First-principles data

With HSE06 hybrid DFT, we obtain for a gallium monovacancy adjacent to substitutional silicon on the gallium site (VGa–SiGa) in ZB gallium arsenide (charge -1, spin 1/2, about C1 symmetry, nucleus: As with 4 Ga at 2.46 to 2.50 Å, 4.08 Å from the atom with the most spin) (remark: the isotropic part lacks core polarization; in a test radical the isotropic part was over 25% off the all-electron value) a ⁷⁵As isotropic hyperfine coupling constant a_iso of 23.5 MHz and a ⁷⁵As anisotropic hyperfine constant b (A∥ = a + 2b) of 18.3 MHz.